Calculated properties

θ-aluminum oxide [C2/m], hafnium-vacancy pair (Hf_Al–Vac_Al), charge 0, spin 1, on the Al site with 4 O at a mean 1.77 Å and the Al site with 4 O at a mean 1.77 Å, about Cs symmetry, nucleus: Hf with 6 O at 1.83 to 2.28 Å, part of the defect, 3.36 Å from the atom with the most spin; HSE (remark: the ground state is unsure; the isotropic part lacks core polarization); Hf-177 isotropic HFCC -0.04 MHz; ¹⁷⁷Hf dipolar HFC A_dip (A∥ = A_iso + 2A_dip) 0.04 MHz
HCO* on Ir(111) with C5H5 preadsorbed at 1.9 nm⁻², lateral cell area: 1.61 nm²; rev-vdW-DF2 (remark: this method missed its lab check on clean surfaces; the layer has a lower arrangement that the search missed; the clean surface's cell may differ in width); adsorption energy penalty vs. the clean surface (positive = weaker binding) 0.11 eV
(10-10) surface of GaN, capped with one NH2 per top-layer Ga and one H per top-layer N, after uptake of 6.1 HF per nm², reaction HF(g) → HF(surface, split or whole), A = 0.99 nm² per surface cell; HSE06//r2SCAN+rVV10 (remark: not checked against measurements); coverage-averaged reaction energy, 0 → this coverage -1.19 eV; coverage-averaged reaction energy, 4.1 nm⁻² → this coverage -1.26 eV
As dangling bond with one As, one Ga and one In back-bond near the Al2O3/As-terminated In0.5Ga0.5As(001) interface, 1.3 Å into the In0.5Ga0.5As from interface 1, the upper As-terminated (001) face of In0.5Ga0.5As against Al2O3, total charge 0, reaction: among the atoms of As-H + HCl, a step that breaks As-H and As-H and forms H-H; r²SCAN (remark: one path at one site in one model; not checked against measurements); IS energy vs. isolated neutral passivated site + HCl(g) -0.85 eV; EFS relative to isolated neutral passivated site + HCl(g) -0.07 eV
defect complex V_O + 2 H near the heterointerface of an amorphous HfO2 film on amorphous Al2O3, a-Al2O3 side of interface 1, d = 0.1 Å; HSE (remark: one site in one model); net spin polarization N↑ − N↓ in charge state +2 0.00 μB
Zn at the Mo(110)/TiN(111) coincidence interface with N-terminated TiN, solute coverage 1 atom per 0.98 nm², 14:13 coincidence cell, 0.8° rotation, TiN strained 0.2% and -2.7%; RPBE (remark: the same calculation in r2SCAN missed its lab check; an idealized interface, with no sites tried inside the TiN; the fracture surfaces are metastable); change in Griffith work of interfacial separation per solute atom (Rice-Wang, negative if embrittling), solute on the TiN fracture surface -0.93 eV
Al(111) (clean), band of the umbrella of CH3 bonded to N (2 modes per cell) at the reacting site after the step SiMe3* → SiMe2* + Me* (earlier: SiMe3(NMe2) dissociates at its bond to NMe2), A_cell = 1.1 nm²; rev-vdW-DF2 (remark: not checked against measurements; the product may have lower forms); infrared intensity I⊥ (per cell, field perpendicular to the surface plane) 0.2 km/mol
HfZrO4 [Pc], F on O's site next to La on Zr's site, polar orthorhombic phase, Hf and Zr in alternate (001) planes, charge -1, spin 1/2, on the O site with 1 Hf and 2 Zr at a mean 2.11 Å, about C1 symmetry, nucleus: Hf with 7 O at 2.04 to 2.25 Å, 3.48 Å from the atom with the most spin; HSE (remark: this charge is never the stable one); spin density integrated over the atom's Voronoi cell 0.008 electrons; integrated d spin density inside the atomic PAW sphere 0.007 electrons
bare W(110), Cl atom (in BCl2; bonded to B, and to 2 W of the surface) of the adsorbed product of the step BCl3 → BCl2* + Cl*, coverage 0.88 per nm²; PBEsol ΔSCF on r2SCAN+rVV10 geometries (remark: not checked against measurements; the product may have lower forms); ΔBE(Cl 2p3/2) vs. Cl bonded to B in BCl3(g) (adsorbate-free surface work function Φ added) -1.95 eV
hydroxylated monoclinic HfO2(-111) slab carrying 2.3 bridging and 2.3 terminal OH groups per square nanometer, band of the bend of OH bonded to two Hf (the 3rd highest in wavenumber of 5 such; 2 modes per cell) at the reacting site before the step O-H* + RuCp2 → O-Ru(C5H5)* + CpH, A_cell = 1.3 nm²; r2SCAN+rVV10 (remark: not checked against measurements); infrared intensity I⊥ (per cell, field perpendicular to the surface plane) 7.5 km/mol
wurtzite AlN [P63mc], Si on Al's site next to Ti on Al's site, charge 0, spin 1, about C1 symmetry, nucleus: Al with 4 N at 1.83 to 1.91 Å, 3.14 Å from the atom with the most spin; HSE; ²⁷Al quadrupolar coupling constant -4.07 MHz; η_EFG 0.69; spin density integrated over the atom's Voronoi cell 0.006 electrons; local s-channel spin population (PAW-sphere projection) 0.002 electrons; p-orbital spin population in the atom's PAW sphere 0.002 electrons
nickel disilicide [Fm-3m], gold dopant on a silicon site (Au_Si); r²SCAN; partial charge on gold from Bader analysis -0.68 e; local magnetic moment on Au 0 μB; relaxation volume 2.1 Å3; nearest Au–Ni separation 2.55 Å; nearest Au–Si separation 2.64 Å